First-principles data

Formula; Case; Functional; Remark; ¹⁷O quadrupole coupling C_Q (eQV_zz/h) [MHz]
InGaZnO4 quenched into the amorphous state at 3 K ps⁻¹; O atom (bonded to 1 In and 2 Zn at 1.89 to 2.09 Å), pristine structure from quench run 1; LAK on r2SCAN geometries; "such values missed their lab check; a learned potential made the glass"; 3.15